PbCd2ZnSe4 [Cm]
functional: DFT-PBEsol
energy of formation: -0.48 eV/atom

BaBi2Sc2O7 [#155]
functional: hybrid DFT (HSE06)
energy of formation: -2.43 eV/atom

Ca2Co3As4 [#99]
functional: LAK
remark: doubtful: it includes the strain energy of another functional's geometry
energy of formation: -0.44 eV/atom

LaRuCrSi2 [#119]
functional: AM05
remark: doubtful: it includes the strain energy of another functional's geometry
energy of formation: -0.61 eV/atom

CoIrAl [#216]
functional: DFT (r2SCAN)
energy of formation: -0.21 eV/atom

Sn2H2Cl4 [#14]
functional: hybrid DFT (HSE06)
remark: doubtful: it includes the strain energy of another functional's geometry
energy of formation: -0.56 eV/atom

Mn2SbN [#187]
functional: hybrid DFT (HSE06)
remark: not the ground state; doubtful: it includes the strain energy of another functional's geometry
energy of formation: 0.14 eV/atom

Sc3Co2Ag3 [P-62m]
functional: hybrid DFT (HSE06)
energy of formation: -0.09 eV/atom

MoPt7 [#187]
functional: SevenNet-l3i5 (machine-learned potential)
energy of formation: -0.11 eV/atom

Zr5C4 [R-3m]
functional: MACE-MPA-0 (machine-learned potential)
energy of formation: -0.82 eV/atom

Fe2Co3Pd2 [#12]
functional: DFT (r2SCAN)
remark: doubtful: it includes the strain energy of another functional's geometry
energy of formation: 0.02 eV/atom

CuScS2 [#122]
functional: PET-OMAD-S (machine-learned potential)
energy of formation: -1.18 eV/atom

Ba2N6BrF [#6]
functional: MS0
remark: doubtful: it includes the strain energy of another functional's geometry
energy of formation: -1.05 eV/atom

CrSbF6 [#148]
functional: DFT (r2SCAN)
energy of formation: -2.72 eV/atom

In3GaN2As2 [#25]
functional: OFR2
energy of formation: -0.06 eV/atom

Mg2Zn4SSe5 [#8]
functional: DFT (r2SCAN)
energy of formation: -1.07 eV/atom

CoNi5Ti [#107]
functional: PET-OMat-S (machine-learned potential)
energy of formation: -0.07 eV/atom

SnTe [F-43m]
functional: DFT (r2SCAN)
energy of formation: 0.05 eV/atom
measured: SnTe (Fm-3m): formation enthalpy = -61.3 kJ/mol, or -0.318 eV/atom (298 K)

Sn3HgS4 [P-43m]
functional: r²SCAN-L
energy of formation: -0.13 eV/atom

Li2US3 [#12]
functional: DFT (r2SCAN)
remark: doubtful: it includes the strain energy of another functional's geometry
energy of formation: -1.67 eV/atom

NbRh2Co [#40]
functional: hybrid DFT (HSE06)
energy of formation: -0.31 eV/atom

C18H10F2N2O4 [#2]
functional: DFT (r2SCAN)
remark: doubtful: it includes the strain energy of another functional's geometry
energy of formation: -0.31 eV/atom

Lu6TeO12 [#148]
functional: DFT-PBEsol
energy of formation: -3.16 eV/atom

Cu5Co7 [#156]
functional: PET-OMat-S (machine-learned potential)
energy of formation: 0.08 eV/atom